Computed values

| Compound | System | Theory | Remark | Number of free electrons per dopant |
|---|---|---|---|---|
| GaAs (F-43m) with S on 3.7% of the As sites (8.1×10²⁰ cm⁻³) | periodic array of neutral dopants, at the undoped r2SCAN lattice, no spin-orbit coupling | TASK on r2SCAN geometries | not checked against measurements | 1 |
| Re-doped 2H-MoSe2 (P63/mmc, 12.5% of Mo sites substituted, 2.0×10²¹ cm⁻³) | layered crystal in bulk form, neutral dopant superlattice, r2SCAN+rVV10 cell parameters of the undoped host, SOC excluded | TASK on r2SCAN+rVV10 geometries | not checked against measurements | 1 |